Simulation summary

r2SCAN+D3(BJ)-ATM predicts that ScLu₃N₂O₃ (space group No. 8) (remark: doubtful: it includes the strain energy of another functional's geometry) has an energy of mixing from Lu4N2O3 and Sc4N2O3 in the C2/m structure of 4.748 meV/atom.